DFT results

MnFeCoNi [I4̄m2, No. 119] by MACE-MPA-0 (machine-learned potential) → minimum optical phonon frequency ω_min at the Γ point (imaginary modes negative) 159.0 cm⁻¹
LaCu₃As₂ [P3̄m1, No. 164] by PET-OMat-S (machine-learned potential) → minimum optical phonon frequency ω_min at the Γ point (imaginary modes negative) 74.21 cm⁻¹
BaZnC₂O₆ [R3̄m, No. 166] by MACE-MPA-0 (machine-learned potential) → minimum optical phonon frequency ω_min at the Γ point (imaginary modes negative) -97.70 cm⁻¹
Sc₃O [P6₃/mcm, No. 193] by r2SCAN → minimum optical phonon frequency ω_min at the Γ point (imaginary modes negative) 163.8 cm⁻¹
IrCo2Ni2Si10 [R3m] by MACE-MPA-0 (machine-learned potential) → minimum optical phonon frequency ω_min at the Γ point (imaginary modes negative) 50.66 cm⁻¹
Cs₂SeI₆ [Fm3̄m, No. 225] by r2SCAN → minimum optical phonon frequency ω_min at the Γ point (imaginary modes negative) 21.87 cm⁻¹, ⟨ε∞⟩ 5.481, directionally averaged long-wavelength refractive index 2.341, ne − no 0.000
Sc₄Sb₃Se [Pmm2, No. 25] by PET-OMat-S (machine-learned potential) → minimum optical phonon frequency ω_min at the Γ point (imaginary modes negative) 67.17 cm⁻¹
Pd2S3 [R-3] by PET-OMAD-S (machine-learned potential) → minimum optical phonon frequency ω_min at the Γ point (imaginary modes negative) 105.3 cm⁻¹
TiIrO₃ [R3c, No. 161] by PET-OMat-S (machine-learned potential) → minimum optical phonon frequency ω_min at the Γ point (imaginary modes negative) 115.1 cm⁻¹
layered lithium chromite [R3̄m, No. 166], [0001] axis strained uniaxially by +0.8% by rigid-ion Morse (force field) (remark: not the ground state) → minimum optical phonon frequency ω_min at the Γ point (imaginary modes negative) 250.6 cm⁻¹
YGaO3 [Pm-3m] by vdW-DF-C09 → minimum optical phonon frequency ω_min at the Γ point (imaginary modes negative) -152.2 cm⁻¹
NaAg₃HfTe₄ [P4̄3m, No. 215] by SevenNet-l3i5 (machine-learned potential) → minimum optical phonon frequency ω_min at the Γ point (imaginary modes negative) 30.00 cm⁻¹